Computed values

| crystal | symmetry | case | method | remark | ²⁷Al Fermi contact coupling A_iso [MHz] | ²⁷Al anisotropic hyperfine constant b (A∥ = a + 2b) [MHz] |
|---|---|---|---|---|---|---|
| wurtzite AlN | P63mc | interstitial H, charge 0, spin 1/2, about C3v symmetry, nucleus: Al with 4 N at 1.89 to 1.92 Å and 1 H at 1.97 Å, 1.97 Å from the atom with the most spin, mean of 3 alike | PBEsol on HSE06 geometries | this charge is never the stable one; the isotropic part lacks core polarization | 0.40 | 1.58 |
| θ-Al2O3 | C2/m | Al vacancy, charge 0, spin 3/2, on the Al site with 4 O at a mean 1.77 Å, about C2 symmetry, nucleus: Al with 6 O at 1.85 to 2.02 Å, 1.9 Å from the atom with the most spin, mean of 4 alike | PBEsol on HSE06 geometries | the ground state is unsure; the isotropic part lacks core polarization | -7.80 | 0.34 |
| baddeleyite-type HfO2 | - | Al substituting for Hf, charge +1, spin 1, about C1 symmetry, nucleus: Al with 6 O at 1.84 to 2.10 Å, part of the defect, 2.1 Å from the atom with the most spin | DD-PBE0 on HSE06 geometries | a lower, rearranged state exists; the isotropic part lacks core polarization | -7.58 | 0.40 |